First-principles data

| Formula | Space group | Case | Theory | e²qQ/h of ²⁷Al [MHz] | Integrated spin magnetization in the atom's Voronoi volume [electrons] |
|---|---|---|---|---|---|
| alpha-aluminum oxide | No. 167 | pair made of a Ca-for-Al substitution and a F-for-O substitution, charge +1, spin 1/2, about C1 symmetry, nucleus: Al with 6 O at 1.80 to 2.17 Å, 2.17 Å from the atom with the most spin | DD-PBE0 on HSE06 geometries | -6.74 | -0.008 |
| wurtzite AlN | P63mc | B on Al's site next to Li on Al's site, charge 0, spin 1, about C1 symmetry, nucleus: Al with 4 N at 1.87 to 1.91 Å, 4.73 Å from the atom with the most spin | r2SCAN on HSE06 geometries | 4.84 | -0.004 |